- gaseous YH, name: yttrium monohydride: B2GP-PLYP-D3(BJ)//ωB97X-D3(BJ) (remark: not checked against measurements) vertical ionization potential 6.28 eV, IE_ad 6.27 eV
- gaseous CH2FCHF2, name: 1,1,2-trifluoroethane: ωB97M-V//ωB97X-D3(BJ) (remark: the ion is at best metastable) contribution of fluorine 2p atomic orbitals to the molecular orbital holding the excess electron in the dissociated anion 61 %, contribution of carbon 2p atomic orbitals to the molecular orbital holding the excess electron in the dissociated anion 30 %, RMS radius of the excess-electron orbital in the fragmented anion 1.9 Å
- monolayer SnSe2 on a polar monolayer of CuInP2Se6, √3×√3 on 1×1 cells, rotated by 30°, the polar layer strained to fit, the polar layer's dipole towards SnSe2, which lies on its side with the Cu: r2SCAN+rVV10 (remark: not checked against measurements) VBO (SnSe₂ − polar layer) -0.404 eV, SnSe₂ VB edge position relative to E_vac below the polar layer -6.578 eV, CBO (SnSe₂ CBM minus polar-layer CBM) -0.333 eV, lowest conduction-band energy of SnSe₂ referred to the vacuum on the polar-layer side of the heterostructure -5.426 eV
- 4H-SiC(0001), with one H on each top Si atom, after adsorbing 8.1 H per nm², 0.98 nm² cell: r2SCAN+rVV10 (remark: a rebuilt layer, which a real surface needn't reach; on the hexagonally stacked one of this polytype's two terraces) average Bader atomic charge before the modification, for lifted surface Si bonded to 2 of the added H 2.87 e
- amorphous Ga-Zn mixed oxide with a molar Ga-to-Zn ratio of 5:1, O atom (bonded to 3 Ga; 3.15 Å from the defect) at an O vacancy holding two H (charge +2; as one H on metal and a hydroxyl; the missing O was bonded to 3 Ga; nearest metals Ga at 1.8 Å, Ga at 1.9 Å, Ga at 2.2 Å, Ga at 3.4 Å and Ga at 3.7 Å): LAK on r2SCAN geometries (remark: such values missed their lab check; a learned potential made the glass) nuclear quadrupole coupling constant C_Q of ¹⁷O 5.42 MHz
- La6 Pd13 Zn4 (Im-3m, cubic), cell and coordinates from the r²SCAN meta-GGA: HSE06 + Boltzmann transport with a constant mean free path (remark: not checked against measurements) orbital contribution to the transverse MR ratio (3-axis avg., B·λ = 100 T·nm) 2.0 %, orbital contribution to the transverse MR ratio (3-axis avg., B·λ = 1000 T·nm) 56 %, orbital contribution to the longitudinal magnetoresistance at Bλ = 100 T nm, averaged over x, y and z 2.2 %, orbital contribution to the longitudinal magnetoresistance at Bλ = 1000 T nm, averaged over x, y and z 42 %
- amorphous Al2O3 on amorphous InGa3Zn2O8, mean line of the regular In atoms inside the amorphous InGa3Zn2O8 in a stack: PBEsol on HSE06 geometries (remark: one small model of the interface) σ(ΔEB) over atoms for In 3d (initial state) 0.20 eV
- Al2 Cu1(2 1 1) slab (I4/mcm, tetragonal), outer planes as cut: Cu/Cu/Al/Al at depths of 0.0/1.2/1.4/1.7 Å, axes: 6.0 × 6.0 × 4.9 Å: RPBE//rev-vdW-DF2 (remark: not checked against measurements) surface energy per unit area (at mid-range chemical potentials) 1.34 J m⁻²
- α-quartz SiO₂, K substitutional on Si: DD-RSH-CAM (remark: this charge state isn't settled) dNN(K–O) at q = -1 2.38 Å, K dopant offset from the lattice site at q = -1 1.57 Å, dNN(K–O) at q = -2 2.33 Å, K dopant offset from the lattice site at q = -2 0.44 Å, dNN(K–O) at q = -3 2.35 Å, K dopant offset from the lattice site at q = -3 0.36 Å
- pseudomorphic Au overlayer on Mg(0001): RPBE (remark: the same calculation in r2SCAN+rVV10 missed its lab check on wetting) energy per atom to add ML 1, referenced to strain-free bulk metal (negative if wetting) -0.43 eV, ΔEf (ML 2) per atom vs. unstrained bulk metal 0.18 eV, ΔEf (ML 3) per atom vs. unstrained bulk metal 0.10 eV, areal energy cost of depositing the first monolayer from the bulk metal (negative if favorable) -0.76 J m⁻², −E_ads per atom for the first monolayer, relative to free atoms (positive = bound) 2.88 eV, first-monolayer subsurface energy relative to the surface overlayer, per atom (negative if burial is favoured) -0.34 eV
- pristine α-Al₂O₃(0001), ordered monolayer of the amine C18H39N (R-NH2 → RNH2*, R = octadecyl), packing density 5.11 molecules/nm², 1 per supercell: rev-vdW-DF2 (remark: not checked against measurements) SAM formation energy per molecule vs the unfunctionalized surface and gas-phase precursor (negative if exothermic) -2.79 eV, reaction energy per unit area relative to the uncoated surface and gas-phase molecules (negative = favorable) -14.3 eV/nm²
- cyclo[CCH(O)CH₂CH₂CCHCH₂CH]* → CCHCH₂CHCCH₂CH₂CHO* on Ru(0001): harmonic transition-state theory on RPBE//rev-vdW-DF2 log₁₀ of the forward rate constant kf (s⁻¹) at 200 °C 8.9, log₁₀ of the forward rate constant kf (s⁻¹) at 300 °C 9.7, log₁₀ of the forward rate constant kf (s⁻¹) at 400 °C 10.3, log10(k_−1/s⁻¹), reverse step, T = 300 °C 3.6
- the aqueous cleavage of the Si-O bond of Si(OSiH3)2F-OSiH3 (a cluster model of SiO2) by two HF, 3 further explicit waters, etchant at 1 mol/L, its parts already together, an alternative to the lowest path found, associative path: r2SCAN-D4/SMD//B3LYP-D4 (remark: this method missed its lab check) Gibbs energy of activation at 25 °C taken as the largest increase from the reactants or any preceding minimum 56.7 kJ/mol
- cation-codoped polar orthorhombic HfO₂ containing Sc (6.25% of cation sites) and Ta (6.25% of cation sites), fully relaxed, single Hf₂₈Sc₂Ta₂O₆₄ SQS: DFT (LDA) (remark: not checked against measurements) bulk modulus K (VRH) 235 GPa, isotropic aggregate shear modulus, (GV + GR)/2 119 GPa
- bare HfO₂(-111) slab of the monoclinic polymorph, reaction SiMe3(NMe2) → SiMe3* + NMe2* (dissociative adsorption), slab model with a 1.31 nm² lateral cell: r2SCAN+rVV10 length of the newly formed Si-O bond in the product 1.67 Å, length of the newly formed N-Hf bond in the product 2.16 Å
- Ni1 Si2, densely packed step exposing a triangular microfacet (step B) on the (111) facet, fluorite structure, unreconstructed, terrace ending in a whole Si-Ni-Si layer, one layer high, from the vicinal (553) surface with terraces 14.3 Å wide, third lowest-energy edge termination in PBEsol at midway chemical potentials, whose least coordinated atom is Si with 4 neighbours, with 1 more Si atom per period than the crystal and its terraces would have: r2SCAN+rVV10 on rescaled PBEsol geometries (remark: this method missed its lab check) E_step per period (μ halfway between the pure-element limits) 971 meV, step energy per unit length at chemical potentials midway between the pure-element limits 255.5 meV/Å, formation energy per step period at the chemical potential of elemental nickel 1243 meV, formation energy per step period at the chemical potential of elemental silicon 700 meV
- B2 Mo3 (P4/mbm, tetragonal), cell and coordinates from the r²SCAN meta-GGA: r2SCAN + Boltzmann transport with a constant mean free path (remark: not checked against measurements) orbital contribution to the transverse MR ratio (3-axis avg., B·λ = 100 T·nm) 1.9 %, orbital contribution to the transverse MR ratio (3-axis avg., B·λ = 1000 T·nm) 34 %, orbital contribution to the longitudinal magnetoresistance at Bλ = 100 T nm, averaged over x, y and z 0.78 %, orbital contribution to the longitudinal magnetoresistance at Bλ = 1000 T nm, averaged over x, y and z 13 %
- c-Si, Y at a substitutional site, net magnetization 0 μB (q = +1), 1 μB (q = 0): DFT-HSE06 (remark: other motions may carry the capture; such barriers missed their lab check, and real ones can be far lower) activation barrier for capture of an electron at charge +1, Marcus model 0.51 eV
- an O vacancy with added N near the interface of monoclinic HfO2(001) on amorphous SiO2, 0.2 Å into the monoclinic HfO2 from interface 1: DFT-HSE06 (remark: one site in one model) total spin magnetic moment (q = -1) 0.00 μB, N–Si bond length, the shortest bond of the N atom, in charge state -1 1.67 Å, IAO charge of the N atom, charge state -1 -1.03 e
- zircon (ZrSiO₄), In substitutional on Zr, each chemical potential set to the energy per atom of the pure element: rev-vdW-DF2 with HSE06 band edges (remark: not checked against measurements) E_form (EF at midgap) 6.39 eV, favored charge state for the Fermi level at the gap center -1 e
- Al segregated at the fcc Ir Σ5 (210)[001] symmetric tilt GB, substitutional at Ir site, 6.05 solute atoms/nm²: LAK + Landauer transport (remark: the same calculation in r2SCAN missed its lab check on pure metals' clean boundaries; may not be converged) increase in resistance-area product over the clean boundary 0.664 fΩ m², resistance-area product 1.15 fΩ m², 1 − T̄ (T̄ = mean electron transmission probability) 69.9 %, Landauer G/A 0.6084 ×10¹⁵ S/m²
- As substituting for Si at the (011) twin boundary in C54 TiSi2, one solute atom per 1.13 nm², with a the shortest axis and c the longest: DFT-PBEsol (remark: not checked against measurements) lowest segregation energy, referenced to a substitutional site in bulk TiSi₂ (negative values favour segregation) -0.01 eV
- reaction iPr-amd* → CH3CH(CH2)NC(CH3)NCH(CH3)CH3* + H* on Al/Co-terminated CoAl(110), iPr-amd: N,N'-diisopropylacetamidinate: r2SCAN+rVV10//rev-vdW-DF2 (remark: not checked against measurements; the slab's lower magnetic state isn't used) reaction energy relative to isolated adsorbed species, without coadsorbate interactions -0.93 eV
- gas-phase dipolar dissociation e⁻ + In(AsH₃) → AsH₃⁺ + In⁻ + e⁻: B2GP-PLYP-D3(BJ)//ωB97X-D3(BJ) (remark: not checked against measurements; an atom's spin-orbit lowering may be too small) thermochemical threshold at 0 K 9.53 eV